First-principles data

According to HSE06, monoclinic Ag₃YP₂S₈ (001) (C2/c, no. 15) (outermost layer P, subsurface 2 S and S, from the bulk band edges) has an ionization energy of 6.00 eV. At the r2SCAN+rVV10 level, triclinic Bi₂CaF₁₂ (010) (P1̄, no. 2) (outermost layer 2 F, subsurface Bi, 4 F and Ca, from the bulk band edges) shows an ionization energy of 11.56 eV. At the r2SCAN level, alpha-ErLiO₂ (101) (outermost layer Li, subsurface O, from the bulk band edges) (remark: 4f levels left out) shows an ionization energy of 5.90 eV. At the r2SCAN+rVV10 level, tetragonal ThNI (001) (P4/nmm, no. 129) (outermost layer I, subsurface Th, from the bulk band edges) shows an ionization energy of 6.18 eV. At the r2SCAN level, monoclinic La₂CaB₁₀O₁₉ (100) (C2, no. 5) (outermost layer B, subsurface O, from the bulk band edges) shows an ionization energy of 7.16 eV. According to HSE06, orthorhombic CaBaSi (001) (Pnma, no. 62) (outermost layer Ba, subsurface Si, from the bulk band edges) has an ionization energy of 2.30 eV. According to r2SCAN+rVV10, monoclinic Ba₂GeSe₂S₂ (101̄) (P2₁/m, no. 11) (outermost layer Ba, subsurface S, from the bulk band edges) has an ionization energy of 4.17 eV. According to r2SCAN, tetragonal TiPbO₃ (100) (P4mm, no. 99) (outermost layer a half layer of PbO, subsurface TiO₂, from the bulk band edges) has an ionization energy of 5.18 eV. In the lab, TiPbO3 (P4mm) shows an ionisation energy of 6.9 eV (valence band maximum relative to vacuum). According to r2SCAN, the (011) surface of AgPdRhO4 (Imma) (ending in half a plane of Pd over Ag, from the bulk band edges) has an ionization energy of 4.61 eV. According to r2SCAN, half-Heusler SnNiTh (100) (outermost layer Ni, subsurface ThSn, from the bulk band edges) has an ionization energy of 4.11 eV. At the r2SCAN level, the (001) surface of MgCrO4 (C2/m) (ending in 2 O over Mg, from the bulk band edges) shows an ionization energy of 7.69 eV. At the r2SCAN+rVV10 level, the (001) surface of BaSrMnSe3 (Pnma) (ending in Mn over Se, from the bulk band edges) shows an ionization energy of 5.01 eV. According to HSE06, monoclinic Ba₃Bi₂P₄O₁₆ (100) (C2/c, no. 15) (outermost layer a half layer of Ba, subsurface O, from the bulk band edges) has an ionization energy of 5.67 eV. According to HSE06, the (01-1) surface of Ba3Mo2O2(PO4)4 (P-1) (ending in O (out of BaO2P) over O, BaOP (out of BaO2P) and 2 O, from the bulk band edges) has an ionization energy of 6.68 eV. At the r2SCAN+rVV10 level, tetragonal Bi₂Sr₃BaO (110) (I4mm, no. 107) (outermost layer a half layer of Sr, subsurface BaSrBi₂O, from the bulk band edges) shows an ionization energy of 2.51 eV. At the HSE06 level, triclinic C₄H₁₄F₂N₂O₁₀P₂U₂ (001) (P1̄, no. 2) (outermost layer H (out of NHF), subsurface NF (out of NHF) and H, from the bulk band edges) shows an ionization energy of 7.27 eV.